[r2SCAN+rVV10] amorphous HfO2 with 6.7 OH per nm², carrying the product of O-H* + WF6 → O-WF5* + HF, H2 adsorbed, 1.19 nm² cell (remark: one patch of a glass that a learned potential made; the precursor's own reaction is doubtful): shortest distance from the molecule's H to the surface's Hf = 2.74 Å, Q_Bader(adsorbate) = 0.00 e